Calculated properties

Ga₃CuSc₂ (Pmm2)
functional: BEEF-vdW
electronic DOS in a window of about ±0.4 eV centered on the Fermi energy: 0.564 states/eV per atom